Simulation summary

Q: What does r²SCAN on an unrelaxed geometry taken from a crystal give for gaseous Pd(C11H21N2)2 (C11H21N2 has SMILES CC(=CC(C)=NC(C)C)[N-]C(C)C) (from the crystal with space group P-1, Z = 2 per primitive cell)?
A: The E[S = 1] − E[S = 0] is 195 kJ mol⁻¹.